With DFT (r2SCAN), we obtain for CdHgS2 (space group R3m) (+1.2% biaxial strain in the (0001) plane) a strain normal to the (0001) plane of -1.143 %.
With DFT (r2SCAN), we obtain for In5AlP4As2 (space group P3m1) (-2% biaxial strain in the (0001) plane) a strain normal to the (0001) plane of 1.031 %.
Calculations on WMoTe4 (space group P-3m1) (-0.75% biaxial strain in the (0001) plane) with rev-vdW-DF2 yield a strain normal to the (0001) plane of 0.357 %.
Calculations on cinnabar-type HgO (-0.75% biaxial strain in the (0001) plane) with PBE+D3(BJ) yield a strain normal to the (0001) plane of 0.548 %.
With DFT (PBE), we obtain for InGaAl2O6 (space group R3) (+1.6% biaxial strain in the (0001) plane) a strain normal to the (0001) plane of -0.983 %.
With DFT (PBE), we obtain for Ga3AlP4 (space group R3m) (-1.2% biaxial strain in the (0001) plane) a strain normal to the (0001) plane of 0.536 %.
Calculations on BaPt5 (space group P6/mmm) (+1.5% biaxial strain in the (0001) plane) with DFT (r2SCAN) yield a strain normal to the (0001) plane of -1.203 %.
With PBE+D3(BJ), we obtain for Se (space group P3121) (-2.4% biaxial strain in the (0001) plane) a strain normal to the (0001) plane of 1.382 %.
With DFT (PBE), we obtain for TaW4CN4 (space group P-6m2) (+2% biaxial strain in the (0001) plane) a strain normal to the (0001) plane of -1.228 %.
Calculations on MnB2 (space group P6/mmm) (+1.5% biaxial strain in the (0001) plane) with DFT (PBEsol) yield a strain normal to the (0001) plane of -1.143 %.
With DFT (PBEsol), we obtain for In3Ga2AsSb4 (space group R3m) (-2.4% biaxial strain in the (0001) plane) a strain normal to the (0001) plane of 1.490 %.
With DFT (PBE), we obtain for CaPt2Al9 (space group P6/mmm) (-1% biaxial strain in the (0001) plane) a strain normal to the (0001) plane of 0.933 %.